Calculated properties

Task: estimate the PBEsol at r2SCAN's lattice result for P replacing Si in alpha-quartz SiO₂ (defect charge +1, C2 point symmetry).
Answer: mean distance from P to 4 O neighbours (for the defect's P) 1.541 Å

Q: What does HSE06 at r2SCAN's lattice give for P on Zn's site in wurtzite ZnO (P63mc) (charge +3, C3v symmetry) (remark: further local modes may be missing)?
A: The mean distance from P to 4 O neighbours (for the defect's P) is 1.563 Å.

Q: What does r2SCAN give for P replacing Si in HfSiO₄ (I4₁/amd) (charge state +1, D_2d symmetry)?
A: The mean distance from P to 4 O neighbours (for the defect's P) is 1.540 Å and the net spin moment is 0 μB.

Q: What does PBEsol at r2SCAN's lattice give for P replacing In in c-In₂O₃ (defect charge +2, C2 point symmetry)?
A: The mean distance from P to 4 O neighbours (for the defect's P) is 1.585 Å.